Computed values

- p(2×2) asymmetric-dimer reconstruction of clean Si(100), surface Si atom (bonded to 3 Si, and to O of the adsorbate; 0.5 Å below the adsorbate-free surface's top heavy atom) beside intact adsorbed iPrOH, adsorbed at an areal density of 0.85/nm²: r2SCAN ΔSCF on r2SCAN+rVV10 geometries Si 2p3/2 BE (vs. E_vac of the adsorbate-free surface, one-point calibration to experiment) 105.25 eV, silicon 2p3/2 core-electron binding energy shift (ΔCEBE) from the same level in the substrate 1.00 eV, initial-state contribution to the Si 2p3/2 core-level shift relative to the substrate peak 0.84 eV, final-state relaxation term in BE(Si 2p3/2) − BE(substrate Si 2p3/2) 0.16 eV
- (101)-oriented α-cristobalite SiO2 with 4.9 × 10¹⁴ surface Si-CH3 groups/cm², surface Si atom (bonded to 3 O and C; 2.2 Å below the surface's top heavy atom; one of 4 alike): r2SCAN ΔSCF on r2SCAN+rVV10 geometries (remark: its lab check passed, but had no case like this) Si 2p3/2 BE (vs. E_vac, one-point calibration to experiment) 107.03 eV, silicon 2p3/2 core-electron binding energy shift (ΔCEBE) from the same level in the substrate -0.43 eV, initial-state contribution to the Si 2p3/2 core-level shift relative to the substrate peak -0.40 eV, final-state relaxation term in BE(Si 2p3/2) − BE(substrate Si 2p3/2) -0.03 eV
- β-Si3N4 (0001) with surface densities of 6.0 nm⁻² for NH2 and 6.0 nm⁻² for NH, Si atom (bonded to 2 Cl, and to N of the surface) of intact adsorbed SiCl2, adsorbed at an areal density of 0.67/nm²: HSE06 ΔSCF on r2SCAN+rVV10 geometries (remark: its lab check passed, but had no case like this; at best metastable, as a reacted form is lower) Si 2p3/2 BE (vs. E_vac of the adsorbate-free surface, one-point calibration to experiment) 105.35 eV, silicon 2p3/2 core-electron binding energy shift (ΔCEBE) from the same level in the substrate 0.68 eV
- bare NiSi(010), in the setting Pnma, whose b is the shortest axis, surface Si atom (bonded to 4 Ni and Si, and to O of the adsorbate; level with the adsorbate-free surface's top heavy atom) beside intact adsorbed EtOH, coverage 0.89 per nm²: r2SCAN ΔSCF on r2SCAN+rVV10 geometries (remark: its lab check passed, but had no case like this; the thin slab distorts; the surface is metastable, as it has a lower form) Si 2p3/2 XPS peak position on a Fermi-referenced binding-energy scale calibrated with one measured line 100.03 eV, silicon 2p3/2 core-electron binding energy shift (ΔCEBE) from the same level in the substrate 0.46 eV, initial-state contribution to the Si 2p3/2 core-level shift relative to the substrate peak 0.35 eV, final-state relaxation term in BE(Si 2p3/2) − BE(substrate Si 2p3/2) 0.11 eV